Simulation summary

When LiYAlSi2 (100) (space group Imm2, orthorhombic) (d_slab = 8.1 Å) is calculated with DFT (PBE), the mean distance to the nearest neighbour is 2.610 Å, the distance between the film's outermost nuclei is 6.452 Å and the shortest distance between two atoms is 2.341 Å.

We ran DFT (PBEsol) on Be3ZnSTeSe2 (010) (space group Cm, monoclinic) (d_slab = 3.8 Å) and found that its ionization energy is 5.57 eV.

When a neutral gallium monovacancy in InGaO3 (space group R32, rhombohedral) (40-site supercell, all Δμ = 0 relative to the elemental phases) is calculated with PET-OMat-S (machine-learned potential), the formation energy is 8.73 eV.

When Ge substituting for Si in SiO2 (space group I-4) (1 in 12) is calculated with DFT (PBE), the lattice constant a is 8.857 Å, the lattice constant c is 5.078 Å, the mean distance from the doped site to its 4 nearest neighbours is 1.749 Å and the change in volume per atom is 0.139 %.

We ran PET-OMat-S+D3(BJ) (machine-learned potential) on GaAlNP (space group P3m1) and found that its shear modulus (Hill average) is 53.52 GPa, its Young's modulus (Hill average) is 137.8 GPa, its elastic constant C11 is 172.4 GPa, its elastic constant C12 is 62.04 GPa, its elastic constant C13 is 66.42 GPa and its elastic constant C33 is 253.9 GPa.

We ran GLLB-SC on diamond cubic Si (001) (10.9 Å slab, dangling bonds saturated with H) and found that its theoretical band gap is 1.96 eV. Measurements on bulk Si (Fd-3m) find a band gap of 1.11 eV (indirect).

We ran optB86b-vdW on a sheet of GeBiSbTe4 (space group R3m) (2 layers) (remark: doubtful) and found that its ionization energy is 4.87 eV.

We ran rev-vdW-DF2 on Sn4Ge4SSe5Te2 (space group Pm, monoclinic) and found that its volume is 26.3 Å³/atom.

When a niobium substitutional on vanadium in VMoC (space group Cm, monoclinic) (25% Nb-doped, under +1% (11-20) epitaxial strain) is calculated with DFT (PBEsol), the density of states within about 0.4 eV of the Fermi level is 0.492 states/eV per atom.

When a neutral hydrogen interstitial in InGa2Al3N6 (space group P3m1, trigonal) (periodic cell with 36 atoms) is calculated with RPBE+D3, the theoretical widest gap near the Fermi level is 0.741 eV and the theoretical gap between filled and empty levels is 0.000 eV.

When the (11-20) surface of CdZnO2 (space group R3m) (5.0 Å film) is calculated with DFT (PBEsol), the mean distance to the nearest neighbour is 1.947 Å, the distance between the film's outermost nuclei is 3.626 Å and the shortest distance between two atoms is 1.852 Å.

When a neutral Li interstitial in wurtzite GaP (space group P63mc) (36-atom cell, Ga-rich) is calculated with PBE+D3 (remark: doubtful: it includes the strain energy of another functional's geometry), the formation energy is 0.40 eV.

When InAlN2 (space group P3m1, trigonal) is calculated with HSE06@PBE, the theoretical smallest direct gap is 1.709 eV. Experiment gives Al0.5In0.5N (alloy, wurtzite, P63mc) an optical gap of 2.56 eV (film, sputtered on sapphire, degenerate n-type 10^20-10^21 cm-3, Burstein-Moss shifted).

When a neutral carbon monovacancy (next to 6 V) in TiVRuC (space group P-3m1, trigonal) (periodic cell with 32 atoms) is calculated with DFT (PBEsol), the density of states within about 0.4 eV of the Fermi level is 0.763 states/eV per atom.

When Al4B4N4AsP3 (space group P-6m2, hexagonal) is calculated with MACE-MPA-0+D3(BJ) (machine-learned potential) (remark: doubtful: it relaxed to a cell whose proportions differ from the given one's by over 8%), the shear modulus (Hill average) is 54.54 GPa, the Young's modulus (Hill average) is 142.2 GPa, the elastic constant C11 is 419.3 GPa, the elastic constant C12 is 182.3 GPa, the elastic constant C13 is 32.46 GPa and the elastic constant C33 is 94.81 GPa.

We ran SevenNet-0 (machine-learned potential) on SnPb2GeSe2S2 (space group Pm, monoclinic) and found that its shear modulus (Hill average) is 11.53 GPa, its Young's modulus (Hill average) is 30.76 GPa, its highest zone-centre vibration of the computed cell is 221.9 cm⁻¹, its Poisson's ratio (Hill average) is 0.334, its longitudinal speed of sound in a polycrystal is 2.722 km/s and its transverse speed of sound in a polycrystal is 1.360 km/s.

When LaYLuScO6 (space group R3, rhombohedral) is calculated with SevenNet-l3i5 (machine-learned potential), the elastic constant C44 is 40.98 GPa, the highest zone-centre vibration of the computed cell is 568.6 cm⁻¹, the energy of mixing from Y2LuScO6 and La2LuScO6 in the R3 structure is -7.740 meV/atom, the Poisson's ratio (Hill average) is 0.288, the longitudinal speed of sound in a polycrystal is 5.786 km/s and the transverse speed of sound in a polycrystal is 3.157 km/s.

We ran DFT-LDA on N-phase NaNbO3 (11-20) (d_slab = 8.1 Å) and found that its ionization energy is 7.52 eV.

When the (11-20) surface of CuPt-ordered Ga2PAs (space group R3m) (5.9 Å film) is calculated with PBE0@PBE, the ionization energy is 5.89 eV.

When a neutral germanium-on-silicon antisite (site 2 of 2) in GeSi5N8 (space group I-4, tetragonal) (28-site supercell, all Δμ = 0 relative to the elemental phases) is calculated with DFT (PBE), the formation energy is 2.46 eV.

When marcasite-type OsSb2 (100) (d_slab = 11.9 Å) is calculated with DFT (PBEsol), the work function is 4.58 eV.

When Cu3PdN (space group Pm-3m) is calculated with WC, the density of states within about 0.4 eV of the Fermi level is 0.142 states/eV per atom.

When the (0001) surface of Ti3Al (space group P63/mmc) (9.2 Å film) is calculated with DFT (PBEsol), the mean distance to the nearest neighbour is 2.745 Å, the distance between the film's outermost nuclei is 7.010 Å and the shortest distance between two atoms is 2.732 Å.

We ran rev-vdW-DF2 on Hf2TiN3 (space group Immm) and found that its density of states within about 0.2 eV of the Fermi level is 0.376 states/eV per atom.